According to r2SCAN+rVV10, Li3PaPu2Te6 [C2/m] has an average Bader volume of Li of 4.4 Å³, an average Bader volume of Pa of 23.4 Å³, an average Bader volume of Pu of 23.6 Å³ and an average Bader volume of Te of 45.6 Å³. According to r²SCAN, KRhCdH6 [P312] has an average Bader volume of K of 22.6 Å³, an average Bader volume of Rh of 18.1 Å³, an average Bader volume of Cd of 19.7 Å³ and an average Bader volume of H of 9.2 Å³. According to r²SCAN, SrGa [Cmcm] has an average Bader volume of Sr of 23.8 Å³ and an average Bader volume of Ga of 39.0 Å³. At the r2SCAN+rVV10 level, RbLi2Br3 [Immm] shows an average Bader volume of Rb of 28.2 Å³, an average Bader volume of Li of 3.9 Å³ and an average Bader volume of Br of 41.8 Å³. At the r²SCAN level, Y2InGe [P21/m] shows an average Bader volume of Y of 18.0 Å³, an average Bader volume of In of 34.0 Å³ and an average Bader volume of Ge of 31.8 Å³. At the r²SCAN level, CrPd2Pt9 [P4/mmm] shows an average Bader volume of Cr of 9.2 Å³, an average Bader volume of Pd of 13.6 Å³ and an average Bader volume of Pt of 16.0 Å³. According to r²SCAN, ScMg2Cu [I4/mmm] has an average Bader volume of Sc of 14.1 Å³, an average Bader volume of Mg of 17.4 Å³ and an average Bader volume of Cu of 29.3 Å³. At the r²SCAN level, Fe4Ir2GaSi [P-4m2] shows an average Bader volume of Fe of 10.4 Å³, an average Bader volume of Ir of 18.8 Å³, an average Bader volume of Ga of 11.1 Å³ and an average Bader volume of Si of 10.4 Å³.